DFT results

Within r2SCAN+rVV10, a neutral O vacancy (next to 1 Fe and 1 Zr) in Sr3ZrFe2O9 [P-3m1] (45-atom cell, from the pure elements) (remark: doubtful: it includes the strain energy of another functional's geometry) is found to have an energy of formation of 2.32 eV.
Fe3CoPtNi [P4mm] was studied in PET-OMat-S (machine-learned potential), where its average volume per atom equals 12.3 Å³/atom.